1. (111)-oriented polar orthorhombic HfO₂ (space group Pca2_1) between short-circuited (0001)-oriented ruthenium electrodes, 6 cation planes thick, hcp Ru strained to fit the film, abrupt single-domain model, polarization counted from cubic fluorite, with 1/2 O added for each outermost cation at its top interface, at the bottom electrode: TASK on r2SCAN+rVV10 geometries (remark: the same calculation in r2SCAN+rVV10 missed its lab check; includes any change in the interface's bonding) change in electron barrier height on polarisation reversal (pointing away from the electrode minus towards it) -0.13 eV
2. (001)-oriented polar orthorhombic Hf₀.₅Zr₀.₅O₂ (space group Pca2_1) between short-circuited (110)-oriented tungsten electrodes, 8 cation planes thick, ordered alloy, bcc W strained to fit the film, abrupt single-domain model, polarization counted from cubic fluorite, with Zr in place of all the outermost cations at its top interface, at the top electrode: TASK on r2SCAN+rVV10 geometries (remark: the same calculation in r2SCAN+rVV10 missed its lab check; includes any change in the interface's bonding) change in electron barrier height on polarisation reversal (pointing away from the electrode minus towards it) -0.56 eV
3. short-circuited CoSi₂/o-Hf₀.₅Zr₀.₅O₂/CoSi₂ heterostructure (polar Pca2_1 phase, Si-terminated electrodes, all layers (001)-oriented), 8 cation planes thick, ordered alloy, fluorite-type CoSi2 strained to fit the film, abrupt single-domain model, polarization counted from cubic fluorite, with 1/2 O removed and 1/2 N added for each outermost cation at its top interface, at the top electrode: RPBE on r2SCAN+rVV10 geometries (remark: the same calculation in r2SCAN+rVV10 missed its lab check; the electrode is strained by up to 5.1%; includes any change in the interface's bonding) change in electron barrier height on polarisation reversal (pointing away from the electrode minus towards it) -0.50 eV
4. (001)-oriented polar orthorhombic HfO₂ (space group Pca2_1) between short-circuited (110)-oriented molybdenum electrodes, 8 cation planes thick, bcc Mo strained to fit the film, abrupt single-domain model, polarization counted from cubic fluorite, with 1/2 O removed and 1/2 N added for each outermost cation at its top interface, at the top electrode: PBEsol with a finer k-mesh on r2SCAN+rVV10 geometries (remark: the same calculation in r2SCAN+rVV10 missed its lab check; includes any change in the interface's bonding) change in electron barrier height on polarisation reversal (pointing away from the electrode minus towards it) 0.50 eV
5. a shorted capacitor of wurtzite Al0.67Sc0.33N (0001) between Pt(111) electrodes, 8 cation planes thick, ordered alloy with zigzag chains of the rarer cation, fcc Pt strained to fit the film, abrupt single-domain model, with 1 N removed and 1 O added for each outermost cation at its top interface, at the top electrode: RPBE on r2SCAN+rVV10 geometries (remark: the same calculation in r2SCAN+rVV10 missed its lab check; a band edge is near the Fermi level in r2SCAN+rVV10, so carriers may spill into the film; includes any change in the interface's bonding) change in electron barrier height on polarisation reversal (pointing away from the electrode minus towards it) 1.76 eV
6. (0001)-oriented wurtzite Al₀.₆₇Sc₀.₃₃N between shorted (110)-oriented molybdenum electrodes, 8 cation planes thick, ordered alloy with zigzag chains of the rarer cation, bcc Mo strained to fit the film, abrupt single-domain model, with Hf in place of all the outermost cations at its top interface, at the top electrode: PBEsol with a finer k-mesh on r2SCAN+rVV10 geometries (remark: the same calculation in r2SCAN+rVV10 missed its lab check; includes any change in the interface's bonding) change in electron barrier height on polarisation reversal (pointing away from the electrode minus towards it) -0.02 eV
7. shorted MIM capacitor with a wurtzite GaN(0001) layer and LaNiO₃(001) electrodes (NiO₂ termination), thickness 8 cation planes, cubic perovskite LaNiO₃ lattice-matched to the film, single-domain: spin-polarized r2SCAN+rVV10 on geometries relaxed without spin (remark: the same calculation in r2SCAN+rVV10 missed its lab check; an electrode reconstructed; an interface reacted; sensitive to spin; includes any change in the interface's bonding) change in electron barrier height on polarisation reversal (pointing away from the electrode minus towards it) 0.32 eV
8. wurtzite-phase AlN (0001) layer between two grounded Ti-terminated TiN (111) contacts, 8 cation planes thick, rock-salt TiN strained to fit the film, abrupt single-domain model, with 1/3 N added for each outermost cation at its top interface, at the top electrode: r2SCAN+rVV10 (remark: this method missed its lab check; includes any change in the interface's bonding) change in electron barrier height on polarisation reversal (pointing away from the electrode minus towards it) -0.04 eV, λ_eff of the electrode/film interface -0.001 Å
9. a shorted capacitor of polar (Pca21) HfO2 (001) between Ta-ended TaN(111) electrodes, 8 cation planes thick, rock-salt TaN strained to fit the film, abrupt single-domain model, polarization counted from cubic fluorite: PBEsol with a finer k-mesh on r2SCAN+rVV10 geometries (remark: the same calculation in r2SCAN+rVV10 missed its lab check; an electrode reconstructed; includes any change in the interface's bonding) change in electron barrier height on polarisation reversal (pointing away from the electrode minus towards it) -0.80 eV
10. short-circuited TaN(111)/Hf₀.₅Zr₀.₅O₂(001)/TaN(111) capacitor with a polar Pca2_1 film and Ta-terminated electrodes, 8 cation planes thick, ordered alloy, rock-salt TaN strained to fit the film, abrupt single-domain model, polarization counted from cubic fluorite, with 1/2 O added for each outermost cation at its top interface, at the bottom electrode: PBEsol with a finer k-mesh on r2SCAN+rVV10 geometries (remark: the same calculation in r2SCAN+rVV10 missed its lab check; an electrode reconstructed; includes any change in the interface's bonding) change in electron barrier height on polarisation reversal (pointing away from the electrode minus towards it) -0.72 eV
11. a shorted capacitor of wurtzite AlN (0001) between Pt(111) electrodes, 8 cation planes thick, fcc Pt strained to fit the film, abrupt single-domain model, with 1/3 N removed and 1/3 O added for each outermost cation at its top interface, at the top electrode: RPBE on r2SCAN+rVV10 geometries (remark: the same calculation in r2SCAN+rVV10 missed its lab check; an electrode reconstructed; includes any change in the interface's bonding) change in electron barrier height on polarisation reversal (pointing away from the electrode minus towards it) 0.65 eV
12. short-circuited Rh(111)/Hf₀.₅Zr₀.₅O₂(111)/Rh(111) capacitor with the film in the ferroelectric Pca2_1 phase, 6 cation planes thick, ordered alloy, fcc Rh strained to fit the film, abrupt single-domain model, polarization counted from cubic fluorite, with 1/2 N added for each outermost cation at its top interface, at the bottom electrode: RPBE on r2SCAN+rVV10 geometries (remark: the same calculation in r2SCAN+rVV10 missed its lab check; includes any change in the interface's bonding) change in electron barrier height on polarisation reversal (pointing away from the electrode minus towards it) -0.06 eV
13. (001)-oriented polar orthorhombic Hf₀.₅Zr₀.₅O₂ (space group Pca2_1) between short-circuited (110)-oriented molybdenum electrodes, 8 cation planes thick, ordered alloy, bcc Mo strained to fit the film, abrupt single-domain model, polarization counted from cubic fluorite, with 1 O added for each outermost cation at its top interface, at the bottom electrode: RPBE on r2SCAN+rVV10 geometries (remark: the same calculation in r2SCAN+rVV10 missed its lab check; includes any change in the interface's bonding) change in electron barrier height on polarisation reversal (pointing away from the electrode minus towards it) 0.08 eV
14. short-circuited TiN(111)/Hf₀.₅Zr₀.₅O₂(001)/TiN(111) capacitor with a polar Pca2_1 film and Ti-terminated electrodes, 8 cation planes thick, ordered alloy, rock-salt TiN strained to fit the film, abrupt single-domain model, polarization counted from cubic fluorite, with 1 O removed for each outermost cation at its top interface, at the bottom electrode: RPBE on r2SCAN+rVV10 geometries (remark: the same calculation in r2SCAN+rVV10 missed its lab check; a band edge is near the Fermi level in r2SCAN+rVV10, so carriers may spill into the film; electrons in the film probably pin an interface's barrier; includes any change in the interface's bonding) change in electron barrier height on polarisation reversal (pointing away from the electrode minus towards it) 0.38 eV
15. LaNiO₃(001)/Pca2_1-Hf₀.₅Zr₀.₅O₂(001)/LaNiO₃(001) heterostructure in short circuit with NiO₂ electrode termination at both interfaces, 8 cation planes thick, ordered alloy, cubic perovskite LaNiO3 strained to fit the film, abrupt single-domain model, polarization counted from cubic fluorite: LDA on r2SCAN+rVV10 geometries (remark: the same calculation in r2SCAN+rVV10 missed its lab check; the electrode is strained by up to 6.2%; an electrode reconstructed; a band edge is near the Fermi level in r2SCAN+rVV10, so carriers may spill into the film; includes any change in the interface's bonding) change in electron barrier height on polarisation reversal (pointing away from the electrode minus towards it) 0.00 eV
16. shorted BaTiO₃-based FeCAP (P4mm phase, (001) orientation) with Pt(001) electrodes, 25 cation planes, BaO termination, fcc Pt electrodes adopting the film's in-plane lattice, abrupt single-domain model: PBEsol on r2SCAN+rVV10 geometries (remark: the same calculation in r2SCAN+rVV10 missed its lab check; includes any change in the interface's bonding) change in electron barrier height on polarisation reversal (pointing away from the electrode minus towards it) -0.44 eV
17. short-circuited WN(0001)/Al₀.₈₆Sc₀.₁₄N(0001)/WN(0001) capacitor with a wurtzite film and N-terminated electrodes, 8 cation monolayers, alloy ordered with zigzag chains of the minor cation, misfit taken up by straining the NiAs-type WN, atomically abrupt interfaces, no domain walls: r2SCAN+rVV10 (remark: this method missed its lab check; an electrode reconstructed; includes any change in the interface's bonding) change in electron barrier height on polarisation reversal (pointing away from the electrode minus towards it) -0.33 eV, λ_eff of the electrode/film interface -0.012 Å
18. (0001)-oriented wurtzite AlN between shorted (111)-oriented chromium electrodes, single-domain slab with 8 cation planes, bcc chromium strained to fit it, atomically abrupt interfaces: LDA on r2SCAN+rVV10 geometries (remark: the same calculation in r2SCAN+rVV10 missed its lab check; an electrode reconstructed; includes any change in the interface's bonding) change in electron barrier height on polarisation reversal (pointing away from the electrode minus towards it) -0.37 eV
19. a shorted capacitor of tetragonal (P4mm) PbZr0.5Ti0.5O3 (001) between O-ended IrO2(101) electrodes, 11 cation planes thick, ending in (Zr,Ti)O2, ordered alloy, rutile IrO2 strained to fit the film, abrupt single-domain model: TASK on r2SCAN+rVV10 geometries (remark: the same calculation in r2SCAN+rVV10 missed its lab check; the electrode is strained by up to 5.9%; an electrode reconstructed; includes any change in the interface's bonding) change in electron barrier height on polarisation reversal (pointing away from the electrode minus towards it) 1.31 eV
20. (0001)-oriented wurtzite Al₀.₈₆B₀.₁₄N between shorted (111)-oriented iridium electrodes, 8 cation layers thick, ordered alloy with minority cations in zigzag chains, fcc Ir strained to match the film, abrupt interfaces, single domain: LDA on r2SCAN+rVV10 geometries (remark: the same calculation in r2SCAN+rVV10 missed its lab check; includes any change in the interface's bonding) change in electron barrier height on polarisation reversal (pointing away from the electrode minus towards it) 0.64 eV
21. a shorted capacitor of polar (Pca21) Hf0.5Zr0.5O2 (111) between Ir(111) electrodes, 6 cation planes thick, ordered alloy, fcc Ir strained to fit the film, abrupt single-domain model, polarization counted from cubic fluorite, with 1/2 O removed for each outermost cation at its top interface, at the bottom electrode: TASK on r2SCAN+rVV10 geometries (remark: the same calculation in r2SCAN+rVV10 missed its lab check; includes any change in the interface's bonding) change in electron barrier height on polarisation reversal (pointing away from the electrode minus towards it) -0.21 eV
22. short-circuited IrO₂(100)/Hf₀.₅Zr₀.₅O₂(001)/IrO₂(100) capacitor with a polar Pca2_1 film and O-terminated electrodes, 8 cation planes thick, ordered alloy, rutile IrO2 strained to fit the film, abrupt single-domain model, polarization counted from cubic fluorite, with 1 O added for each outermost cation at its top interface, at the top electrode: LDA on r2SCAN+rVV10 geometries (remark: the same calculation in r2SCAN+rVV10 missed its lab check; carriers spilled into the film in r2SCAN+rVV10, so barriers and fields reflect a pinned band edge, not the interface; includes any change in the interface's bonding) change in electron barrier height on polarisation reversal (pointing away from the electrode minus towards it) -1.14 eV
23. WSi₂(110)/wz-Al₀.₈₆Sc₀.₁₄N(0001)/WSi₂(110) stack in short circuit, 8 cation planes thick, ordered alloy with zigzag chains of the rarer cation, tetragonal WSi2 strained to fit the film, abrupt single-domain model: TASK on r2SCAN+rVV10 geometries (remark: the same calculation in r2SCAN+rVV10 missed its lab check; the electrode is strained by up to 7.7%; an electrode reconstructed; includes any change in the interface's bonding) change in electron barrier height on polarisation reversal (pointing away from the electrode minus towards it) -0.44 eV
24. short-circuited TiN(111)/HfO₂(001)/TiN(111) capacitor with a polar Pca2_1 film and Ti-terminated electrodes, 8 cation planes thick, rock-salt TiN strained to fit the film, abrupt single-domain model, polarization counted from cubic fluorite, with 1/2 O removed for each outermost cation at its top interface, at the bottom electrode: PBEsol with a finer k-mesh on r2SCAN+rVV10 geometries (remark: the same calculation in r2SCAN+rVV10 missed its lab check; electrons in the film probably pin an interface's barrier; includes any change in the interface's bonding) change in electron barrier height on polarisation reversal (pointing away from the electrode minus towards it) -0.25 eV